GaIn4AsSb4 [R3m], +1% uniaxial strain along [0001] by r2SCAN meta-GGA → mean transverse strain -0.232 %
RhFeP2 [P21/m] by PET-OMat-S (machine-learned potential) → shear modulus (Hill average) 99.28 GPa, Young's modulus (Hill average) 255.2 GPa, Poisson's ratio (Hill average) 0.285, longitudinal speed of sound in a polycrystal 6.750 km/s, transverse speed of sound in a polycrystal 3.699 km/s, elastic Debye temperature 527.3 K
Mg2La2Sb2P [I4/mmm] by DFT-LDA → volume 26.5 Å³/atom
tetragonal BeCdGe2As4 [I-42m, tetragonal] by PET-MAD-S 1.6 (machine-learned potential) → lowest optical phonon at the zone centre (negative if imaginary) 66.69 cm⁻¹